[LAK on r²SCAN geometries] InGaZnO4 in the amorphous phase, Zn atom (neighbours O at 1.91, 2.10, 2.13, 2.16 and 2.18 Å; nearest metal Ga at 2.81 Å; 2.59 Å from the defect) at interstitial H (charge 0; as H on metal; nearest metals Zn at 2.0 Å, Ga at 2.3 Å, Ga at 2.5 Å, Zn at 2.6 Å and Zn at 2.7 Å) (remark: a learned potential made the glass; the structure isn't a minimum in HSE06; the isotropic part lacks core polarization; this form is never the stable one in HSE06): isotropic ⁶⁷Zn hyperfine coupling = -9.2 MHz, principal ⁶⁷Zn hyperfine value (smallest in size) = -8.6 MHz, principal ⁶⁷Zn hyperfine value (middle in size) = -9.1 MHz, principal ⁶⁷Zn hyperfine value (largest in size) = -9.9 MHz